Computed values

At the r2SCAN+rVV10 level, a loss peak (mostly the O-H stretch of weakly hydrogen-bonded OH bonded to Si; the lower in wavenumber of 2 such) in the infrared difference spectrum (after less before, reacting groups only, field normal to the surface, 20 cm-1 line width) of the step O-H* + SiMe3(OEt) → O-SiMe2(OEt)* + CH4 on SiO2(101) (α-cristobalite, 4.9 single silanols/nm²) (lateral cell size 1.6 nm²) (remark: such values missed their lab check in r2SCAN+rVV10; the product may have lower forms) shows a harmonic wavenumber of 3696 cm-1.